Computed values

We ran DFT-PBEsol on orthorhombic V3C (Pmmn) and found that its formation energy is -0.35 eV per atom.

We ran mBEEF on orthorhombic Sc2Pt4AlSi (Amm2) and found that its density of states within about 0.2 eV of the Fermi level is 0.313 states/eV per atom.

We ran DFT-HSE06 on triclinic In7PAsSb5 (P1) and found that its theoretical gap between filled and empty levels is 0.171 eV.

When RuFeIrSi (F-43m) is calculated with DFT-PBEsol (remark: without LO-TO splitting), the highest zone-center phonon frequency is 284 cm⁻¹.